When Cr2MnSb3 [P-3m1] (+1% (0001) biaxial strain) is calculated with PBEsol, the unit-cell parameter a is 4.004 Å, the c-axis length is 16.71 Å, the mass density is 7.503 g/cm^3, the average nearest-neighbor distance is 2.695 Å, the shortest Sb–X distance (X in the first shell) is 2.685 Å and the maximum first-shell Sb–neighbour separation r_max is 2.714 Å.